DFT results

wurtzite gallium(III) nitride, Ca–Li complex (Ca$_{\mathrm{Ga}}$–Li$_{\mathrm{i}}$), charge +1, spin 1/2, about Cs symmetry, nucleus: Ga with 4 N at 1.92 to 1.96 Å, 1.96 Å from the atom with the most spin, mean of 2 alike by DD-PBE0 on HSE06 geometries => quadrupole coupling eQVzz/h of ⁶⁹Ga 23.4 MHz, net spin on the atom (in its Voronoi cell) -0.008 electrons